[PBEsol] Al3Zr (zirconium trialuminide) in I4/mmm, random distribution of interstitial fluorine, Strukturbericht D023, 5.8 defects/100 lattice sites: minimum interatomic distance r_min for F-F pairs = 2.21 Å, minimum F–Zr nearest-neighbor distance = 2.21 Å, minimum F–Al nearest-neighbor distance = 1.82 Å, minimum interatomic distance r_min for Zr-Zr pairs = 3.86 Å, minimum Zr–Al nearest-neighbor distance = 2.70 Å, minimum interatomic distance r_min for Al-Al pairs = 2.50 Å
[PBEsol] Al (aluminum) in Fm-3m, F randomly substituted for Al, N_defects/N_sites = 5.8/100 (remark: many defects may have changed form on relaxing): minimum interatomic distance r_min for F-F pairs = 2.32 Å, minimum F–Al nearest-neighbor distance = 1.81 Å, minimum interatomic distance r_min for Al-Al pairs = 2.60 Å
[PBEsol] Al3 Ni2 in P-3m1, F randomly substituted for Ni, 6.0 defects per 100 lattice sites, i.e. 15% of the Ni sublattice (remark: many defects may have changed form on relaxing): minimum interatomic distance r_min for F-F pairs = 2.38 Å, minimum F–Ni nearest-neighbor distance = 2.97 Å, minimum F–Al nearest-neighbor distance = 1.77 Å, minimum interatomic distance r_min for Ni-Ni pairs = 2.60 Å, minimum Ni–Al nearest-neighbor distance = 2.27 Å, minimum interatomic distance r_min for Al-Al pairs = 2.53 Å